First-principles data

compound, symmetry, theory, shear modulus of elasticity [GPa], Young's modulus E [GPa]
MgSn(BO3)2, R-3, r2SCAN+rVV10, 93, 234
YBi2O4I, P4/mmm, r2SCAN+rVV10, 45, 112